Simulation summary

compound, space group, system, theory, remark, result
lithium tetrahydroborate phase III, -, "neutral lithium vacancy defect (VLi), 48-atom supercell", TASK, doubtful, net spin magnetization integrated over the cell 0.998 μ_B
Al3Ga5As6Sb2, "Pm, No. 6", "neutral arsenic vacancy defect (VAs) (site 6 of 6), 32-atom supercell", LDA, doubtful, net spin magnetization integrated over the cell 0.218 μ_B; maximum atom-resolved spin moment 0.046 μ_B
bixbyite In2O3, Ia-3, "W substituting for In (site 1 of 2), 1 in 16", GGA-PBEsol, "doubtful: the moment doesn't fit the electron count, so bands are partly filled on this k-mesh", net spin magnetization integrated over the cell 1.593 μ_B; maximum atom-resolved spin moment 0.752 μ_B
B8N3P4As, "Pmm2, No. 25", "germanium substitutional on boron (GeB) (site 1 of 6), substitution level 1/32", r²SCAN, -, net spin magnetization integrated over the cell 1 μ_B; maximum atom-resolved spin moment 0.171 μ_B
sodium monouranate, "Pbam, No. 55", "nitrogen substitutional on oxygen (NO) (5-fold site), x_N = 6.25%", GGA-PBEsol, -, net spin magnetization integrated over the cell 1 μ_B; maximum atom-resolved spin moment 0.289 μ_B
Al5Ga2Sb7, "R3m, No. 160", "lead substitutional on aluminum (PbAl) (site 3 of 5), x_Pb = 6.67%", HSE, doubtful, net spin magnetization integrated over the cell 0.999 μ_B
CoSO4, Pnma, "N substituting for O (3-fold site), 1 in 32", GGA-PBEsol, not the ground state, net spin magnetization integrated over the cell 23 μ_B; maximum atom-resolved spin moment 2.542 μ_B
Sr3BaS4, "Cmmm, No. 65", "neutral sulfur vacancy defect (VS) (next to 2 Ba and 4 Sr), 48-atom supercell", r²SCAN, "doubtful: the moment doesn't fit the electron count, so bands are partly filled on this k-mesh", net spin magnetization integrated over the cell 0.750 μ_B; maximum atom-resolved spin moment 0.020 μ_B
Al3Ga4ScN8, "Cm, No. 8", "neutral gallium vacancy defect (VGa) (site 4 of 4), 32-atom supercell", LDA, -, net spin magnetization integrated over the cell 3.002 μ_B; maximum atom-resolved spin moment 0.450 μ_B
VBaO3Cl, "Pnma, No. 62", "selenium substitutional on chlorine (Se_Cl), substitution level 1/8", r2SCAN+rVV10, -, net spin magnetization integrated over the cell 1 μ_B; maximum atom-resolved spin moment 0.705 μ_B
Zn2GeSiN4, "I-4, No. 82", "indium substitutional on germanium (InGe), substitution level 1/4", GGA-PBEsol, -, net spin magnetization integrated over the cell 0.998 μ_B; maximum atom-resolved spin moment 0.109 μ_B
Cu3AsS4, "P-43m, No. 215", "cobalt substitutional on copper (CoCu), substitution level 1/12", HSE, doubtful, net spin magnetization integrated over the cell 3.014 μ_B
perovskite potassium vanadium trifluoride, "Pm-3m, No. 221", "neutral fluorine vacancy defect (Va_F), 40-atom supercell", vdW-DF-cx, not the ground state, net spin magnetization integrated over the cell 25 μ_B; maximum atom-resolved spin moment 3.058 μ_B
SnZnSSe, -, "Br substituting for Se in a sheet, 11.1% Br", GGA-PBEsol, doubtful, net spin magnetization integrated over the cell 0.500 μ_B; maximum atom-resolved spin moment 0.026 μ_B
Ti3CrN4, R-3m, "neutral Ti vacancy (site 2 of 2), 32-atom cell", HSEsol, -, net spin magnetization integrated over the cell 10.6 μ_B; maximum atom-resolved spin moment 2.435 μ_B
cesium metaphosphate, "Pnma, No. 62", "neutral cesium vacancy defect (VCs), 40-atom supercell", SCAN+rVV10, -, net spin magnetization integrated over the cell 1 μ_B; maximum atom-resolved spin moment 0.090 μ_B